- HgCd3STe3 [#156]: DFT-r2SCAN average volume per atom 32.7 A^3/atom
- CuInSn [F-43m]: r²SCAN+D3(BJ)-ATM average volume per atom 21.0 A^3/atom
- Ge3SnS2Se2 [#65]: PET-MAD-S 1.6 (machine-learned potential) average volume per atom 22.5 A^3/atom
- Zr4STe7 [P3m1]: r²SCAN+rVV10 average volume per atom 30.1 A^3/atom
- HgSbP [#156]: rVV10 average volume per atom 29.2 A^3/atom
- InNiRhZr [#216]: DFT (LDA) average volume per atom 15.6 A^3/atom
- In2GaZnAu4Ba2 [#21], (001) in-plane biaxial strain of +1%: HSE12s average volume per atom 25.2 A^3/atom
- CaSnSSe [Pmm2]: PET-OMAD-S (machine-learned potential) average volume per atom 24.6 A^3/atom
- TiRhCuSn [F-43m]: DFT (LDA) average volume per atom 14.7 A^3/atom
- InMg5 [P4/mmm]: DFT-HSE06 average volume per atom 23.1 A^3/atom
- NaO8 [#22]: DFT-HSE06 (remark: doubtful: it relaxed to a cell whose proportions differ from the given one's by over 8%) average volume per atom 13.0 A^3/atom
- TiNa2O3 [#44]: PET-MAD-S 1.6 (machine-learned potential) average volume per atom 11.6 A^3/atom
- chalcopyrite CdGeAs2 [I-42d]: MACE-MPA-0+D3(BJ) (machine-learned potential) average volume per atom 25.3 A^3/atom
- Co2ScCSi [#42]: BEEF-vdW average volume per atom 11.3 A^3/atom
- CdInAsS [R3m], -0.75% uniaxial strain along [0001]: DFT-PBEsol average volume per atom 26.4 A^3/atom
- MgRuPdIn [F-43m], -0.8% biaxial strain in the (111) plane: PET-OMAD-S (machine-learned potential) average volume per atom 15.6 A^3/atom
- MgCdHgTe3 [P3m1]: PET-OMat-S (machine-learned potential) average volume per atom 35.9 A^3/atom
- Al4Ga3P6As [#160]: DFT-PBEsol average volume per atom 20.7 A^3/atom
- AlRuZr [#63]: r²SCAN+SOC average volume per atom 17.1 A^3/atom
- Ga2Cu4Pt5Ni [#12]: MACE-MPA-0 (machine-learned potential) average volume per atom 13.8 A^3/atom
- ZnMn4Hf [#216]: DFT-HSE06 average volume per atom 12.6 A^3/atom
- GaAlSb2O8 [#3], (001) in-plane biaxial strain of -0.5%: DFT-PBEsol average volume per atom 10.3 A^3/atom
- LaPdZnGe2 [I-4m2]: PET-OMAD-S (machine-learned potential) average volume per atom 18.8 A^3/atom
- Ga3Ca4LiN6 [#229]: DFT-r2SCAN average volume per atom 16.0 A^3/atom